[PBEsol] (001) InAs surface in Pa-3, no. 205, 3.8 Å film: VBM depth below vacuum = 5.35 eV; vs measured: InAs (F-43m): ionisation energy = 5.3 eV (photoemission threshold)
[PBE] (11-20) SiGe surface in P-3m1, no. 164, 9.9 Å film, hydrogen-capped: VBM depth below vacuum = 4.59 eV